DFT results

- FeAlO₅P in P2₁/c, monoclinic, (010) slab, top layer O, then AlO₂, from the bulk band edges: r2SCAN+U conduction band minimum below the vacuum level 3.62 eV
- GdTiₓAl₁₋ₓO₃ (x = 0.875) in Pnma, orthorhombic, chemically disordered alloy: r2SCAN+U mean first-shell distance R for Ti–O pairs 2.05 Å, mean first-shell distance R for Al–O pairs 1.95 Å
- VNbO₅ in P4/nmm, tetragonal, (001) slab, top layer O, then Nb and 4 O, from the bulk band edges: HSE06 conduction band minimum below the vacuum level 6.61 eV
- Y₂C₃N₆ in R3̄c, rhombohedral, yttrium-site manganese, chemical potential limit: equilibrium with host decomposition phases: r2SCAN with HSE06 band edges formation energy with the Fermi level at midgap 1.83 eV
- Ti₃GeO₈ in C222, orthorhombic, oxygen self-interstitial, growth conditions most conducive to defect formation: r2SCAN with HSE06 band edges formation energy with the Fermi level at midgap 2.78 eV
- RbSbS₂ in P1̄, triclinic, interstitial hydrogen, growth conditions most conducive to defect formation: r2SCAN+rVV10 with HSE06 band edges E_f(q = +1, EF = E_VBM) -0.10 eV, E_f(q = 0, EF = E_VBM) 1.77 eV, E_f(q = -1, EF = E_VBM) 3.10 eV
- ordered W₀.₅Mo₀.₅S₂ in P3̄m1, trigonal, molybdenum-site niobium, growth conditions most conducive to defect formation: r2SCAN+rVV10 with HSE06 band edges formation energy with the Fermi level at midgap -0.31 eV
- Fe₆CrGe in P4/mmm, tetragonal, (100) slab, top layer CrFe₃, then Fe₃Ge: r2SCAN E_vac − EF 4.97 eV
- NbAg₃S₄ in P4̄3m, cubic, sulfur self-interstitial: r2SCAN+rVV10 with HSE06 band edges (remark: further charges may be stable) unpaired-spin count for q = 0 0.00, unpaired-spin count for q = -1 1
- Cu₄Hf₃Si₂ in P6̄2m, hexagonal, Pt at infinite dilution: r2SCAN (remark: it replaces Cu; with a chemical potential of -0.13 eV for the replaced atom) dissolution energy from the elemental solute -1.66 eV
- Np₂HgBr₈ in C2/m, monoclinic: r2SCAN+rVV10 Np spin moment magnitude (with SOC) 2.84 μ_B
- ZnPt₂NiSc₄ in R3̄m, rhombohedral, (112̄0) slab, top layer ZnPt2NiSc4, then ZnPt2NiSc4: r2SCAN E_surf 1.33 J/m^2
- ScₓY₁₋ₓN (x = 0.892) in Fm3̄m, cubic, chemically disordered alloy: HSE06 theoretical energy gap including spin-orbit interaction 0.94 eV, theoretical minimum of Ec(k) − Ev(k) over the k-points evaluated 1.91 eV, theoretical bowing parameter b of the energy gap -0.14 eV
- KDyS2 in R-3m, K on Dy's site: DD-RSH-CAM (remark: further charges may be stable; 4f levels left out) acceptor ionization energy (0/-1) 0.90 eV, (0/-1) thermodynamic transition level below the conduction band edge 3.07 eV, (-1/-2) thermodynamic transition level above the valence band edge 0.94 eV, (-1/-2) thermodynamic transition level below the conduction band edge 3.03 eV
- Hf3SnO8 in P2, Al on Sn's site: r2SCAN with HSE06 band edges full width at half maximum of the emission band at 300 K for electron capture at charge 0 0.73 eV
- Nb₄TaC₄ in I4/m, tetragonal, (001) slab, top layer Nb4TaC4, then Nb4TaC4: r2SCAN outward relaxation of surface C atoms relative to the slab center 0.09 Å, outward relaxation of surface Nb atoms relative to the slab center -0.14 Å, outward relaxation of surface Ta atoms relative to the slab center -0.09 Å